Within MACE-MPA-0 (machine-learned potential), Pt3 Sb4 Sr2 Zr1 (P-4m2) is found to have a heat of formation of -0.79 eV per atom.

Cd4 Se5 Sn4 Te3 (Cmm2) was studied in r2SCAN+rVV10, where its heat of formation equals -0.39 eV per atom.

Within DFT (PBEsol), Cr1 Mg3 O6 (R3) is found to have a heat of formation of -2.29 eV per atom.

F2 O6 Sb2 Zr1 (P-3m1) was studied in rev-vdW-DF2, where its heat of formation equals -2.02 eV per atom.

Pt1 Se6 Sn1 Zr1 (P3m1) was studied in SevenNet-0 (machine-learned potential) (remark: doubtful: it includes the strain energy of another functional's geometry), where its heat of formation equals -0.68 eV per atom.

Tl2Al2Se3Te (Pm) was studied in DFT-LDA (remark: doubtful: it includes the strain energy of another functional's geometry), where its heat of formation equals -0.41 eV per atom.

Within PET-OMAD-S (machine-learned potential), Al2 Ca2 Mg1 Tl4 (P-1) (P-1 order with 33% unlike pairs) is found to have a heat of formation of -0.16 eV per atom.

Ga1 O4 Ta1 (P1) was studied in AM05 (remark: doubtful: it includes the strain energy of another functional's geometry), where its heat of formation equals -2.51 eV per atom.

Within mBEEF, Ni4S (P-421c) (remark: doubtful: it includes the strain energy of another functional's geometry) is found to have a heat of formation of -0.04 eV per atom.

Within optB88-vdW, Al4 Co1 Cu3 Ta4 (Amm2) (remark: doubtful: it includes the strain energy of another functional's geometry) is found to have a heat of formation of -0.24 eV per atom.

Au2 Fe1 Ga1 (Fm-3m) was studied in r2SCAN meta-GGA (remark: not the ground state), where its heat of formation equals 0.03 eV per atom.

Pd2TeSe3 (Pc) was studied in vdW-DF2 (remark: doubtful: it includes the strain energy of another functional's geometry), where its heat of formation equals -0.05 eV per atom.

Within LAK, Sn9Si2C (P3m1) (remark: doubtful: it includes the strain energy of another functional's geometry) is found to have a heat of formation of 0.45 eV per atom.

Within SOGGA, Se1 Sn3 Te2 (C2/c) is found to have a heat of formation of -0.33 eV per atom.

As4 Ca1 O8 Sr1 (Cm) was studied in MACE-MPA-0+D3(BJ) (machine-learned potential), where its heat of formation equals -1.98 eV per atom.

As4 Cd2 Pb1 Si1 (I-42m) was studied in GAM (remark: doubtful: it includes the strain energy of another functional's geometry), where its heat of formation equals 0.09 eV per atom.

Within DFT-LDA, Mo3 Ta1 W2 (I4/mmm) (remark: doubtful: it includes the strain energy of another functional's geometry) is found to have a heat of formation of -0.08 eV per atom.

Ag1 Cu2 Sn5 (Cm) was studied in r2SCAN+SOC (remark: doubtful: it includes the strain energy of another functional's geometry), where its heat of formation equals 0.17 eV per atom.

Ag2 Be1 Si1 Te4 (I-42m) was studied in DFT (PBEsol), where its heat of formation equals -0.06 eV per atom.

Within DFT-LDA, Cu3 In2 Sn1 (Amm2) (remark: doubtful: it includes the strain energy of another functional's geometry) is found to have a heat of formation of 0.15 eV per atom.

Within PBEsol+D3, Li3 Na2 P2 Rb1 (R-3m) is found to have a heat of formation of -0.46 eV per atom.

Ir2As5O12 (C2/m) was studied in DFT (PBEsol), where its heat of formation equals -0.91 eV per atom.

Within HSE06 hybrid DFT, Ti2Pt3Ni3 (Pmmm) (remark: doubtful: it includes the strain energy of another functional's geometry) is found to have a heat of formation of -0.76 eV per atom.

Within DFT-LDA, BaCoGa6 (P4/mmm) (remark: doubtful: it includes the strain energy of another functional's geometry) is found to have a heat of formation of -0.36 eV per atom.